## HfTaNbC3 (hafnium tantalum niobium carbide) (P3m1, No. 156)
DFT-PBEsol results
C33: 551.0 GPa
C44: 250.5 GPa

## W-Ag compound W4Ag (I4/mmm, No. 139)
DFT-PBEsol results
C33: 290.8 GPa
C44: 112.3 GPa

## Hf3C2N (I4/mmm, No. 139)
DFT-PBEsol results
C33: 585.2 GPa
C44: 187.4 GPa
isotropic Poisson ratio (VRH): 0.195
longitudinal wave speed c_L in a polycrystal: 6.385 km/s
S-wave velocity of the polycrystalline material: 3.931 km/s
Debye temperature from elastic wave velocities: 565.2 K

## AlB2-type YB2
DFT-r2SCAN results
C33: 358.6 GPa
C44: 166.9 GPa
isotropic Poisson ratio (VRH): 0.142
longitudinal wave speed c_L in a polycrystal: 8.647 km/s
S-wave velocity of the polycrystalline material: 5.586 km/s
Debye temperature from elastic wave velocities: 794.0 K

## B3N2P (P3m1, No. 156)
DFT-PBEsol results
C33: 669.1 GPa
C44: 180.0 GPa
isotropic Poisson ratio (VRH): 0.200
H_V (empirical estimate): 28.62 GPa

## Co-Ag-Al compound CoAgAl4 (R-3m, No. 166)
DFT-PBE results
C33: 122.4 GPa
C44: 35.66 GPa

## SnSi5C4Ge2 (P3m1, No. 156)
GFN1-xTB (tight binding) results
C33: 284.8 GPa
C44: 32.43 GPa

## WMoN2 (tungsten molybdenum nitride) (P3m1, No. 156)
DFT-PBEsol results
C33: 677.0 GPa
C44: 50.42 GPa

## InGa2Al2As5 (indium gallium aluminum arsenide) (R3m, No. 160)
DFT (LDA) results
C33: 141.9 GPa
C44: 34.19 GPa

## Al4PAs3 (I-42m, No. 121)
DFT-PBEsol results
C33: 112.6 GPa
C44: 53.20 GPa
isotropic Poisson ratio (VRH): 0.271
H_V (empirical estimate): 6.174 GPa
longitudinal wave speed c_L in a polycrystal: 6.201 km/s
S-wave velocity of the polycrystalline material: 3.473 km/s

## Ca-La-Pb compound Ca3La3Pb2 (R-3m, No. 166)
DFT-PBEsol results
C33: 71.69 GPa
C44: 21.52 GPa
isotropic Poisson ratio (VRH): 0.224
longitudinal wave speed c_L in a polycrystal: 3.300 km/s
S-wave velocity of the polycrystalline material: 1.968 km/s
Debye temperature from elastic wave velocities: 205.7 K

## HgGaAlO4 (R3m)
DFT-PBEsol results
C33: 272.0 GPa
C44: 31.23 GPa

## BaSrF4 (barium strontium fluoride) (R-3m, No. 166)
DFT-PBE results
C33: 93.06 GPa
C44: 28.92 GPa

## AlIn2Ga2P5 (aluminum indium gallium phosphide) (I-4m2, No. 119)
r²SCAN+rVV10 results
C33: 124.1 GPa
C44: 56.48 GPa
frequency of the highest optical mode at Γ in the computed cell: 443.8 cm^-1

## W3AlC2 (P63/mmc)
DFT (LDA) results
C33: 407.8 GPa
C44: 112.6 GPa

## LuSiGeNbO8 (I-4m2)
DFT-r2SCAN results
C33: 447.5 GPa
C44: 95.90 GPa
frequency of the highest optical mode at Γ in the computed cell: 1043 cm^-1
energy of mixing ΔE_mix (reference states: LuSi2NbO8 and LuGe2NbO8, both in space group I-4m2): -3.441 meV atom⁻¹
isotropic Poisson ratio (VRH): 0.304
longitudinal wave speed c_L in a polycrystal: 7.520 km/s

## GeSb2Se2Te2 (R-3m, No. 166)
DFT (LDA) results
C33: 83.12 GPa
C44: 54.25 GPa
isotropic Poisson ratio (VRH): 0.265
longitudinal wave speed c_L in a polycrystal: 3.930 km/s
S-wave velocity of the polycrystalline material: 2.223 km/s
Debye temperature from elastic wave velocities: 248.2 K

## Cs2HF (R-3m, No. 166)
DFT-PBEsol results
C33: 25.75 GPa
C44: 12.11 GPa
isotropic Poisson ratio (VRH): 0.267
longitudinal wave speed c_L in a polycrystal: 2.616 km/s
S-wave velocity of the polycrystalline material: 1.476 km/s
Debye temperature from elastic wave velocities: 160.4 K

## Mo-Mn-Al compound Mo3MnAl2 (P4mm, No. 99)
DFT-PBEsol results
C33: 278.5 GPa
C44: 94.08 GPa
isotropic Poisson ratio (VRH): 0.290
longitudinal wave speed c_L in a polycrystal: 6.588 km/s
S-wave velocity of the polycrystalline material: 3.584 km/s
Debye temperature from elastic wave velocities: 490.8 K

## BiSbTeSe2 (R3m)
DFT (LDA) results
C33: 54.61 GPa
C44: 33.35 GPa
frequency of the highest optical mode at Γ in the computed cell: 182.9 cm^-1
isotropic Poisson ratio (VRH): 0.247

## Pb2SnS2Se (P3m1, No. 156)
DFT-PBE results
C33: 54.07 GPa
C44: 23.93 GPa
isotropic Poisson ratio (VRH): 0.276
longitudinal wave speed c_L in a polycrystal: 3.208 km/s
S-wave velocity of the polycrystalline material: 1.786 km/s
Debye temperature from elastic wave velocities: 196.5 K

## NiClI (R3m, No. 160)
PBE+D3(BJ) results
C33: 31.12 GPa
C44: 6.85 GPa
isotropic Poisson ratio (VRH): 0.270

## CsRbCl2 (cesium rubidium chloride) (P4/mmm, No. 123)
DFT-PBEsol results
C33: 37.57 GPa
C44: 4.20 GPa
isotropic Poisson ratio (VRH): 0.298
longitudinal wave speed c_L in a polycrystal: 2.869 km/s
S-wave velocity of the polycrystalline material: 1.538 km/s
Debye temperature from elastic wave velocities: 151.9 K

## TaNbC (tantalum niobium carbide) (P3m1, No. 156)
DFT-PBEsol results
C33: 483.6 GPa
C44: 106.7 GPa
isotropic Poisson ratio (VRH): 0.284